First-principles data

crystal & symmetry & theory & result \\
\hline
orthorhombic Nb3 Ta2 & Fmmm & r2SCAN & density of states at the Fermi level with spin-orbit coupling 1.35 per eV per atom; SOC-corrected cohesive energy 6.82 eV atom⁻¹ \\
Ti5Al2Sb & I4/mcm & r2SCAN & density of states at the Fermi level with spin-orbit coupling 0.84 per eV per atom \\